DFT results

A (111) thin film of Ni (roughly 10 Å in thickness, outermost Ni sites occupied by Au) was studied in PBE, where its mean NN distance equals 2.475 Å and its height difference Δz between the highest and lowest atoms equals 9.065 Å.
A (001)-oriented surface of Ni<sub>3</sub>Sn<sub>4</sub> (C2/m) (film thickness 5.0 Å) was studied in LDA, where its mean NN distance equals 2.503 Å, its film thickness t from the outermost nuclear positions equals 2.946 Å and its min. internuclear distance equals 2.483 Å.
Within PBE, a (11-20) thin film of AgAl (roughly 9 Å in thickness, outermost Al sites occupied by In) is found to have a mean NN distance of 2.770 Å, a height difference Δz between the highest and lowest atoms of 8.269 Å and a distance from a substituted site to the nearest host atom in the film of 2.905 Å.
Within PBEsol, a (10-10)-oriented surface of Au<sub>5</sub>CuSn<sub>6</sub> (P-3m1) (film thickness 3.7 Å) is found to have a mean NN distance of 2.686 Å, a film thickness t from the outermost nuclear positions of 2.184 Å and a min. internuclear distance of 2.602 Å.